DFT results

r²SCAN gives Lu2Ti2O7 (P21) a strongest infrared line of 258 cm-1, a strongest infrared line's intensity of 1563 km/mol, a total infrared intensity of 14602 km/mol and a highest polar longitudinal frequency of 854 cm-1.

r2SCAN+rVV10 and r2SCAN gives Cl3CsYb (Pm-3m, #221) a strongest infrared line of 251 cm-1, a strongest infrared line's intensity of 309 km/mol, a total infrared intensity of 578 km/mol and a highest polar longitudinal frequency of 274 cm-1.

r²SCAN predicts that LiO12P4Sm (C2/c, #15) has a strongest infrared line of 1030 cm-1, a strongest infrared line's intensity of 2713 km/mol, a total infrared intensity of 13420 km/mol and a highest polar longitudinal frequency of 1336 cm-1.

r²SCAN predicts that DyBi2O4I (P4/mmm) has a strongest infrared line of 258 cm-1, a strongest infrared line's intensity of 4796 km/mol, a total infrared intensity of 7567 km/mol and a highest polar longitudinal frequency of 518 cm-1.

r2SCAN+rVV10 and r2SCAN predicts that Cs2TeO3 (P321) has a strongest infrared line of 715 cm-1, a strongest infrared line's intensity of 1075 km/mol, a total infrared intensity of 1810 km/mol and a highest polar longitudinal frequency of 768 cm-1.

r²SCAN gives Li3AsO4 (Pmn21) a strongest infrared line of 416 cm-1, a strongest infrared line's intensity of 624 km/mol, a total infrared intensity of 3650 km/mol and a highest polar longitudinal frequency of 899 cm-1.

r²SCAN predicts that ClO4Tl (Pnma, #62) has a strongest infrared line of 1042 cm-1, a strongest infrared line's intensity of 873 km/mol, a total infrared intensity of 2651 km/mol and a highest polar longitudinal frequency of 1174 cm-1.

r2SCAN+U and HSE06 gives murdochite-type MnNi6O8 (Fm-3m, #225) a strongest infrared line of 423 cm-1, a strongest infrared line's intensity of 4280 km/mol, a total infrared intensity of 8381 km/mol and a highest polar longitudinal frequency of 651 cm-1.

r2SCAN+rVV10 and r2SCAN gives Ba2CdSe3 (Pnma) a strongest infrared line of 114 cm-1, a strongest infrared line's intensity of 227 km/mol, a total infrared intensity of 1077 km/mol and a highest polar longitudinal frequency of 204 cm-1.

r2SCAN+U and PBEsol+U predicts that CoFeO12Ta4 (Cmmm, #65) has a strongest infrared line of 283 cm-1, a strongest infrared line's intensity of 7763 km/mol, a total infrared intensity of 27258 km/mol and a highest polar longitudinal frequency of 873 cm-1.

r2SCAN+U and HSE06 predicts that FeO6Si2Zn (C2/c, #15) has a strongest infrared line of 884 cm-1, a strongest infrared line's intensity of 1473 km/mol, a total infrared intensity of 6996 km/mol and a highest polar longitudinal frequency of 1132 cm-1.

r2SCAN+rVV10 and r2SCAN gives LiI (P63mc) a strongest infrared line of 274 cm-1, a strongest infrared line's intensity of 311 km/mol, a total infrared intensity of 475 km/mol and a highest polar longitudinal frequency of 339 cm-1.

r2SCAN+U and HSE06 gives Fe(BF4)F (C2/c) a strongest infrared line of 1043 cm-1, a strongest infrared line's intensity of 745 km/mol, a total infrared intensity of 2753 km/mol and a highest polar longitudinal frequency of 1152 cm-1.

r²SCAN predicts that Na2S5 (Pnma, #62) has a strongest infrared line of 174 cm-1, a strongest infrared line's intensity of 88.0 km/mol, a total infrared intensity of 700 km/mol and a highest polar longitudinal frequency of 497 cm-1.

r2SCAN+U+rVV10 and HSE06 predicts that K3NaFeCl6 (C2/c) has a strongest infrared line of 191 cm-1, a strongest infrared line's intensity of 288 km/mol, a total infrared intensity of 1337 km/mol and a highest polar longitudinal frequency of 266 cm-1.

r²SCAN predicts that Ag2FO3P (C2/c, #15) has a strongest infrared line of 1081 cm-1, a strongest infrared line's intensity of 644 km/mol, a total infrared intensity of 3159 km/mol and a highest polar longitudinal frequency of 1148 cm-1.

r²SCAN predicts that AlIrRuTi (F-43m, #216) has a strongest infrared line of 262 cm-1, a strongest infrared line's intensity of 3481 km/mol, a total infrared intensity of 4119 km/mol and a highest polar longitudinal frequency of 347 cm-1.

r2SCAN+rVV10 and r2SCAN predicts that Au2CaSiTe4 (I222, #23) has a strongest infrared line of 329 cm-1, a strongest infrared line's intensity of 370 km/mol, a total infrared intensity of 1238 km/mol and a highest polar longitudinal frequency of 357 cm-1.

r²SCAN predicts that Pd2Sc2O7 (Fd-3m) has a strongest infrared line of 669 cm-1, a strongest infrared line's intensity of 3031 km/mol, a total infrared intensity of 8149 km/mol and a highest polar longitudinal frequency of 719 cm-1.

r²SCAN gives LaSnF7 (P21) a strongest infrared line of 548 cm-1, a strongest infrared line's intensity of 432 km/mol, a total infrared intensity of 2636 km/mol and a highest polar longitudinal frequency of 629 cm-1.

r²SCAN gives Zn8TeSe7 (F-43m) a strongest infrared line of 196 cm-1, a strongest infrared line's intensity of 1766 km/mol, a total infrared intensity of 2736 km/mol and a highest polar longitudinal frequency of 242 cm-1.

r2SCAN+rVV10 and r2SCAN gives TeS (P212121) a strongest infrared line of 226 cm-1, a strongest infrared line's intensity of 203 km/mol, a total infrared intensity of 384 km/mol and a highest polar longitudinal frequency of 345 cm-1.

r2SCAN+rVV10 and r2SCAN gives ZnBeTe2 (P-4m2) a strongest infrared line of 406 cm-1, a strongest infrared line's intensity of 674 km/mol, a total infrared intensity of 1098 km/mol and a highest polar longitudinal frequency of 484 cm-1.

r2SCAN+U and HSE06 predicts that YFeGe2O7 (C2/m) has a strongest infrared line of 719 cm-1, a strongest infrared line's intensity of 1186 km/mol, a total infrared intensity of 8722 km/mol and a highest polar longitudinal frequency of 898 cm-1.

r2SCAN+U and HSE06 gives FeNbO6Sr2 (P2_1/c, #14) a strongest infrared line of 213 cm-1, a strongest infrared line's intensity of 2675 km/mol, a total infrared intensity of 14616 km/mol and a highest polar longitudinal frequency of 761 cm-1.

r²SCAN predicts that Cu3S3Y (R-3, #148) has a strongest infrared line of 225 cm-1, a strongest infrared line's intensity of 900 km/mol, a total infrared intensity of 2156 km/mol and a highest polar longitudinal frequency of 328 cm-1.

r2SCAN+U and HSE06 predicts that Ni2O6WZn (R3, #146) has a strongest infrared line of 668 cm-1, a strongest infrared line's intensity of 1925 km/mol, a total infrared intensity of 8301 km/mol and a highest polar longitudinal frequency of 831 cm-1.

r²SCAN predicts that CsCl-type AuCs has a strongest infrared line of 57 cm-1, a strongest infrared line's intensity of 52.0 km/mol, a total infrared intensity of 52.0 km/mol and a highest polar longitudinal frequency of 74 cm-1.

r2SCAN+rVV10 and r2SCAN gives GeSe3TeZr (Cmc2_1, #36) a strongest infrared line of 193 cm-1, a strongest infrared line's intensity of 453 km/mol, a total infrared intensity of 992 km/mol and a highest polar longitudinal frequency of 276 cm-1.

r2SCAN+rVV10 and r2SCAN gives PRhS4 (P-1, #2) a strongest infrared line of 629 cm-1, a strongest infrared line's intensity of 823 km/mol, a total infrared intensity of 1476 km/mol and a highest polar longitudinal frequency of 656 cm-1.

r²SCAN predicts that BaO3Zn2 (Immm, #71) has a strongest infrared line of 162 cm-1, a strongest infrared line's intensity of 1310 km/mol, a total infrared intensity of 3784 km/mol and a highest polar longitudinal frequency of 607 cm-1.

r2SCAN+U and PBEsol+U gives BaO9V4 (P2/c, #13) a strongest infrared line of 478 cm-1, a strongest infrared line's intensity of 2275 km/mol, a total infrared intensity of 12563 km/mol and a highest polar longitudinal frequency of 1001 cm-1.